Simulation summary

HSE06 + Boltzmann transport with a constant mean free path run on Y2Ni3Si5 (Ibam), r2SCAN structure, axes c < a < b (remark: the same calculation in r2SCAN missed its lab check) finished: apparent carrier concentration from the magnitude of the mean Hall coefficient at 295 K = 0.776 ×10²² cm⁻³, Hall mobility at 295 K normalized to a 1 nm mean free path = 3.40 cm² V⁻¹ s⁻¹
r2SCAN with spin–orbit coupling + Boltzmann transport with a constant mean free path run on hexagonal YNiIn (P6̄2m, no. 189), geometry optimized at the r²SCAN level (remark: the same calculation in r2SCAN missed its lab check; so anisotropic that a polycrystal's value can lie far from the mean) finished: apparent carrier concentration from the magnitude of the mean Hall coefficient at 295 K = 2.72 ×10²² cm⁻³, Hall mobility at 295 K normalized to a 1 nm mean free path = 1.61 cm² V⁻¹ s⁻¹